Calculated properties

GGA-PBEsol predicts that Co$_{3}$Cu$_{3}$Ni$_{2}$ [P2/m, No. 10] has a total magnetic moment per atom of 0.74 Bohr magnetons per atom.
PET-MAD-S 1.6 (machine-learned potential) predicts that CuSbSe [Pmn21] has a min. optical phonon freq. at Γ (imag. as negative) of 54.67 cm-1.
HSE06 predicts that Sr$_{2}$PdGe$_{2}$ [C2/m, No. 12] has a DOS within ~0.4 eV of E$_{F}$ of 0.426 states/eV per atom.
HSE06 gives a Sc$_{4}$Co$_{2}$Cu(0001) slab [R$\bar{3}$m, No. 166] (film thickness 14.1 Å) (remark: doubtful: it includes the strain energy of another functional's geometry) a surface energy per unit area of 1.16 J/m^2.
HISS+SOC predicts that a Hg$_{5}$S$_{3}$Se$_{2}$(100) slab [C2, No. 5] (film thickness 4.7 Å) has a calculated E$_{g}$ of 3.28 eV.
HSE06 gives Zr$_{\mathrm{Hf}}$ in HfAsP [P4/nmm, No. 129] (1 out of 8) a DOS within ~0.4 eV of E$_{F}$ of 0.264 states/eV per atom.
N12 gives ScInZnSe$_{3}$ [P2$_{1}$/m, No. 11] (remark: doubtful: it includes the strain energy of another functional's geometry) a formation energy per atom of -0.86 eV per atom.
HISS gives a 2D slab of ScI$_{3}$ [R$\bar{3}$, No. 148] (4-layer) an E$_{vac}$ − E$_{VBM}$ of 7.26 eV.
HSE06 gives the (010) surface of RbK2SnSb3 [Cm] (6.5 Å film) (remark: doubtful: it includes the strain energy of another functional's geometry) a surface energy per unit area of 0.30 J/m^2.
HSE06 predicts that a neutral Ba interstitial in Ba2SrPd9 [C2/m] (36-atom cell, from the pure elements) (remark: doubtful: it includes the strain energy of another functional's geometry) has a defect formation energy of 1.19 eV.
r²SCAN gives BaMoF$_{6}$ [R$\bar{3}$m, No. 166] a cell volume per atom of 14.9 Å³ per atom.
r²SCAN predicts that the (100) surface of TaNb4Si3 [I4/mcm] (10.0 Å film) has a work function of 4.28 eV.